Simulation summary

* Ru3Sc3Ge2Si (space group P-62m), neutral scandium-on-ruthenium antisite, 27 atoms per supercell: r2SCAN DOS near E_F (about ±0.4 eV) 0.372 states/eV per atom
* Rh25Zr2 (space group Immm), short dopant–dopant distance: HISS DOS near E_F (about ±0.4 eV) 0.761 states/eV per atom
* Ga2Pd5YLa (space group P4/mmm), lead replacing gallium, 1 in every 8 substituted: HSE06 DOS near E_F (about ±0.4 eV) 0.385 states/eV per atom
* Cr3Si-type Mo3Si, indium replacing silicon, 12.5% In substitution: LDA DOS near E_F (about ±0.4 eV) 0.490 states/eV per atom